First-principles data

Crystal	Space group	System	Functional	Remark	Surface energy [J/m2]	measured
Ni3C(10-10) surface	R-3c, no. 167	slab thickness = 6.5 Å	DFT-PBEsol	-	2.49	-
SbTiO3(11-20) surface	R3m, no. 160	slab thickness = 5.6 Å	DFT (r2SCAN)	-	0.14	-
ordered Ga0.5Al0.5P(11-20) surface	R3m, no. 160	slab thickness = 5.8 Å	RPBE	-	0.80	-
ZrTa4C5(100) surface	C2/m, no. 12	slab thickness = 4.6 Å	PET-MAD-S 1.6 (machine-learned potential)	-	3.90	-
TiSi	Cmmm	(100) surface, 5.4 Å film	DFT-PBE	doubtful: it includes the strain energy of another functional's geometry	1.52	-
HgGeSe2	Pmn21	(100) surface, 3.9 Å film	DFT-PBE	doubtful: it includes the strain energy of another functional's geometry	0.08	-
ordered Hf0.5Ti0.5Si(010) surface	Pmc2_1, no. 26	slab thickness = 10.3 Å	SevenNet-l3i5 (machine-learned potential)	-	2.12	-
Ba2N(11-20) surface	R-3m, no. 166	slab thickness = 4.0 Å	DFT-PBEsol	-	0.47	-
cubic BAs(110) surface	-	slab thickness = 20.4 Å	PET-OMat-S+D3(BJ) (machine-learned potential)	-	1.91	-
CoFe(010) surface	Cmmm, no. 65	slab thickness = 16.0 Å	optB86b-vdW	doubtful: it includes the strain energy of another functional's geometry	2.67	-
CuSn4(110) surface	Ccce, no. 68	slab thickness = 11.4 Å	AM05	doubtful: it includes the strain energy of another functional's geometry	0.60	-
ordered Hf0.5Ti0.5S2(010) surface	Pc, no. 7	slab thickness = 6.2 Å	PET-OMAD-S (machine-learned potential)	doubtful	0.39	-
Heusler Co2FeSi(110) surface	-	slab thickness = 3.9 Å	SevenNet-l3i5 (machine-learned potential)	-	2.00	-
SiC2(11-20) surface	P-3m1, no. 164	slab thickness = 7.3 Å	PET-MAD-S 1.6 (machine-learned potential)	-	1.88	-
orthorhombic NiGe	Pnma	(010) surface, 6.9 Å film	PET-OMat-S (machine-learned potential)	-	1.36	-
InGaNSb(11-20) surface	P3m1, no. 156	slab thickness = 7.8 Å	DFT (LDA)	doubtful: it includes the strain energy of another functional's geometry	0.30	-
RuCuAl4(100) surface	I422, no. 97	slab thickness = 5.9 Å	DFT (r2SCAN)	-	1.80	-
RbNaClI	P4mm	(110) surface, 12.9 Å film	DFT-PBE	-	0.09	-
beta-Si3N4	P63/m	(0001) surface, 5.9 Å film	WC	doubtful: it includes the strain energy of another functional's geometry	2.75	Si3N4 (phase not stated): mean surface energy 1.8 J/m² (powder, clean, not oxidised)
B1 InN(110) surface	-	slab thickness = 11.5 Å	DFT (LDA)	doubtful: it includes the strain energy of another functional's geometry	1.84	-
ordered Hf0.5Zr0.5O2(001) surface	P2_1/c, no. 14	slab thickness = 8.0 Å	vdW-DF2	doubtful: it includes the strain energy of another functional's geometry	1.54	-
Ga2Ta3(100) surface	P4/mbm, no. 127	slab thickness = 3.4 Å	optB88-vdW	doubtful: it includes the strain energy of another functional's geometry	2.60	-
MgCdTe2	I-42d	(110) surface, 6.9 Å film	MACE-MPA-0 (machine-learned potential)	-	0.24	-
ZrTaC2(11-20) surface	R-3m, no. 166	slab thickness = 9.6 Å	PET-OMAD-S (machine-learned potential)	-	3.57	-